First-principles data

* methylated amorphous SiO2 with 2.8 Si-CH3/nm² and 1.4 OH/nm² (model of SiOCH), reaction O-H* + SiMe3(OMe) → O-SiMe3* + MeOH (SiMe3(OMe) = methoxytrimethylsilane), lateral cell area 1.45 nm², under 10 Pa of gas: transition-state theory on HSE06-D3(BJ)//r2SCAN+rVV10 (remark: r2SCAN+rVV10 missed its lab check on sticking probabilities; one patch of a glass that a learned potential made; the slab may have a lower form) Arrhenius activation energy of the reaction from the adsorbed state at 250 °C 1.46 eV, log k (base 10, k in s⁻¹) for the surface reaction from the adsorbed state at 250 °C -2.4, log10(k_−1/s⁻¹) for the reverse step at 250 °C -2.9, log10 of the reaction probability at 250 °C -12.2
* amorphous Si3N4 with 4.3 NH2 and 4.3 NH per nm², carrying the product of N-H* + Mo(NMe2)4 → N-Mo(NMe2)3* + HNMe2, reaction Mo(NMe2)3* + H2 → MoH(NMe2)2* + HNMe2, lateral cell area 1.16 nm², under 10 Pa of gas: transition-state theory on rev-vdW-DF2//r2SCAN+rVV10 (remark: not checked against measurements; its edge-sharing tetrahedra may be unusually reactive; one patch of a glass that a learned potential made; the reference surface relaxed to a lower form; the slab has a lower form) Arrhenius activation energy of the reaction from the adsorbed state at 250 °C 1.00 eV, log k (base 10, k in s⁻¹) for the surface reaction from the adsorbed state at 250 °C 3.6, log10 of the reaction probability at 250 °C -12.7
* amorphous Al2O3 with 7.2 OH per nm², reaction [C3H7O]* + Mo(CO)6 → [C3H7O]Mo(CO)5* + CO at a full inhibitor layer of isopropanol (bound by iPrOH + OH* → C3H7O* + H2O; 3.6 per nm²), less one molecule per cell,, 1.11 nm² cell, gas at 10 Pa: transition-state theory on ωB97M-V//r2SCAN+rVV10 (remark: not checked against measurements; one patch of a glass that a learned potential made; the slab has a lower form; with estimated vibrations) Arrhenius activation energy of the reaction from the adsorbed state at 250 °C 1.30 eV, log k (base 10, k in s⁻¹) for the surface reaction from the adsorbed state at 250 °C -0.1, log10(k_−1/s⁻¹) for the reverse step at 250 °C 8.6, log10 of the reaction probability at 250 °C -10.2